DFT results

- (010) ThMoSn2 surface (#62): r2SCAN+rVV10 E_vac − EF 3.87 eV
- (111) Ba8MgZn15O24 surface (#42): r²SCAN γ_surf 0.93 J/m2